| formula | space group | case | observed | theory | remark | result |
|---|---|---|---|---|---|---|
| K$_{4}$ZnPAs | R3m | - | - | PBE | doubtful | hole conductivity effective mass (directional harmonic mean) 2.267 m_0 |
| chalcopyrite zinc silicon diarsenide | I-42d | (100) plane strained biaxially by -1% | - | PBEsol+U | - | hole conductivity effective mass (directional harmonic mean) 0.168 m_0; strain energy 1.680 meV atom⁻¹; average in-plane stress (tensile positive) -1.228 GPa |
| aluminum gallium phosphide AlGaP$_{2}$ | P-4m2 | - | - | PBEsol | - | hole conductivity effective mass (directional harmonic mean) 0.271 m_0 |
| ScPb2NbO6 | Pmm2 | - | - | LDA | doubtful | hole conductivity effective mass (directional harmonic mean) 0.507 m_0 |
| sodium lanthanum zirconium oxide NaLaZr$_{2}$O$_{6}$ | Pmma | (010) plane strained biaxially by +3.6% | - | LAK | doubtful | hole conductivity effective mass (directional harmonic mean) 4.592 m_0 |
| Cd$_{3}$MgSe$_{3}$Te | P3m1 | uniaxial ε_[11-20] = +1.5%, ε$_{⊥}$ = 0 | - | GLLB-SC | - | hole conductivity effective mass (directional harmonic mean) 0.460 m_0 |
| BiAsN$_{2}$F$_{2}$ | C2/c | +1.5% shear deformation between [001] and [010] | - | PBE+D3(BJ) | doubtful: the k-points may have missed a band edge, or a crossing of bands | hole conductivity effective mass (directional harmonic mean) 0.703 m_0 |
| orthorhombic chromium orthovanadate | - | uniaxial ε_[001] = -1.5%, ε$_{⊥}$ = 0 | - | SCAN | doubtful | hole conductivity effective mass (directional harmonic mean) 2.049 m_0 |
| lead titanium tin oxide Pb$_{3}$Ti$_{2}$SnO$_{9}$ | Pm | - | - | PBEsol | doubtful | hole conductivity effective mass (directional harmonic mean) 0.572 m_0 |
| hafnium zirconium sulfide HfZr$_{3}$S$_{8}$ | I-42m | at a pressure of 1.5 GPa | - | r²SCAN | - | hole conductivity effective mass (directional harmonic mean) 0.504 m_0 |
| Pb$_{7}$S$_{2}$Se$_{5}$ | R-3m | - | - | PBEsol | doubtful | hole conductivity effective mass (directional harmonic mean) 0.113 m_0 |
| lithium tantalum niobium oxide Li$_{2}$TaNbO$_{6}$ | R-3 | - | - | PBEsol | - | hole conductivity effective mass (directional harmonic mean) 1.780 m_0 |
| Al$_{2}$Ga$_{2}$P$_{2}$AsSb | Cm | (100) plane strained biaxially by -1.5% | - | PBEsol | - | hole conductivity effective mass (directional harmonic mean) 0.195 m_0; strain energy 5.363 meV atom⁻¹; average in-plane stress (tensile positive) -2.482 GPa |
| AlB5N6 | R32 | -2% biaxial strain in the (0001) plane | - | GFN1-xTB (tight binding) | - | hole conductivity effective mass (directional harmonic mean) 1.159 m_0; strain energy 24.12 meV atom⁻¹; average in-plane stress (tensile positive) -19.59 GPa |
| SnSi2O6 | C222 | at 4 GPa | - | PW91 | doubtful | hole conductivity effective mass (directional harmonic mean) 1.810 m_0 |
| BaCaTi2O6 | P4/mmm | - | - | PBE | doubtful | hole conductivity effective mass (directional harmonic mean) 1.218 m_0 |
| tin lead hafnium oxide SnPbHf$_{2}$O$_{6}$ | Amm2 | (010) plane strained biaxially by +1% | - | LDA | - | hole conductivity effective mass (directional harmonic mean) 0.568 m_0; strain energy 1.836 meV atom⁻¹; average in-plane stress (tensile positive) 2.375 GPa |
| SnGeSi10 | Cm | - | - | GFN1-xTB (tight binding) | doubtful: the gap is so narrow that the bands may be inverted | hole conductivity effective mass (directional harmonic mean) 0.230 m_0 |
| BiSb3S6 | R3m | - | - | PBE+D3(BJ) | doubtful: the gap is so narrow that the bands may be inverted | hole conductivity effective mass (directional harmonic mean) 0.298 m_0 |
| HfPtS$_{2}$Se$_{2}$ | Pm | +4.5% shear deformation between [010] and [100] | - | PBE+D3(BJ) | - | hole conductivity effective mass (directional harmonic mean) 0.588 m_0; strain energy 1.966 meV atom⁻¹; shear component of the stress tensor 0.658 GPa |
| magnesium cadmium zinc selenide MgCdZnSe$_{3}$ | P3m1 | at the lattice parameters of MgCdZnS$_{3}$ | - | WC | - | hole conductivity effective mass (directional harmonic mean) 0.325 m_0 |
| LuYSe2F2 | R-3m | +0.8% biaxial strain in the (0001) plane | - | PBE | - | hole conductivity effective mass (directional harmonic mean) 0.423 m_0; strain energy 1.209 meV atom⁻¹; average in-plane stress (tensile positive) 1.152 GPa |
| Si$_{2}$O$_{3}$H$_{2}$ | R-3 | - | - | rev-vdW-DF2 | doubtful | hole conductivity effective mass (directional harmonic mean) 6.612 m_0 |
| tungsten molybdenum sulfide WMoS$_{4}$ | P-6m2 | (0001) plane strained biaxially by +1.5% | - | GFN1-xTB (tight binding) | doubtful: it relaxed to a cell whose proportions differ from the given one's by over 8% | hole conductivity effective mass (directional harmonic mean) 0.675 m_0; strain energy 5.033 meV atom⁻¹; average in-plane stress (tensile positive) 3.036 GPa |
| barium bismuth tantalum oxide Ba$_{2}$BiTaO$_{6}$ | Pmm2 | uniaxial ε_[001] = +3%, ε$_{⊥}$ = 0 | - | GLLB-SC | doubtful | hole conductivity effective mass (directional harmonic mean) 1.268 m_0 |
| B-tantalum(V) oxide | - | +2.25% shear deformation between [001] and [010] | - | PBEsol | - | hole conductivity effective mass (directional harmonic mean) 3.922 m_0; strain energy 2.585 meV atom⁻¹; shear component of the stress tensor 3.056 GPa |
| AgBi$_{2}$S$_{3}$Br | P2$_{1}$/m | +2.4% uniaxial strain parallel to [100] | - | PBEsol | doubtful | hole conductivity effective mass (directional harmonic mean) 0.495 m_0 |
| SrGeS$_{3}$ | R3m | - | - | GLLB-SC | - | hole conductivity effective mass (directional harmonic mean) 0.999 m_0 |
| diamond (carbon) | - | at a pressure of 2 GPa | C (diamond, Fd-3m) at ambient pressure: hole mass = 0.75 m_e (298 K) | SCC-DFTB (tight binding) | - | hole conductivity effective mass (directional harmonic mean) 0.438 m_0 |
| sodium metagermanate | Cmc2$_{1}$ | +3% biaxial strain in (001), no Poisson relaxation | - | r²SCAN | doubtful | hole conductivity effective mass (directional harmonic mean) 3.483 m_0 |
| GaAlSb2 | R3m | - | - | GLLB-SC | doubtful | hole conductivity effective mass (directional harmonic mean) 0.109 m_0 |
| SnGe$_{4}$SiN$_{8}$ | C2/m | (010) plane strained biaxially by +2.4% | - | PBE | - | hole conductivity effective mass (directional harmonic mean) 0.779 m_0; strain energy 16.56 meV atom⁻¹; average in-plane stress (tensile positive) 10.59 GPa |